Simulation summary

bare NiAl(110), surface Ni atom (bonded to 6 Al and 3 Ni, and to N of the adsorbate; level with the adsorbate-free surface's top heavy atom) beside reacted N2O (split into N2 (on Ni) and O (on Al and Ni)), coverage 1.08 per nm² by RPBE ΔSCF on r2SCAN+rVV10 geometries (remark: its lab check passed, but had no case like this; other products may be lower) => core-level Ni 2p3/2 binding energy (from the Fermi level, calibrated to one measured line) 852.99 eV, core-level Ni 2p3/2 binding-energy shift (relative to the substrate's own line) 0.11 eV
bare, unpassivated NiSi(010) (space group No. 62, Pnma setting, b shortest), surface Ni atom (bonded to 4 Si, and to Cl and Mo of the adsorbate; 0.4 Å above the adsorbate-free surface's top heavy atom) beside intact adsorbed MoO2Cl2, surface coverage 0.89 nm⁻² by r2SCAN ΔSCF on r2SCAN+rVV10 geometries (remark: its lab check passed, but had no case like this; the thin slab distorts; the surface is metastable, as it has a lower form; its calibration, in a metal, may not carry over) => core-level Ni 2p3/2 binding energy (from the Fermi level, calibrated to one measured line) 852.90 eV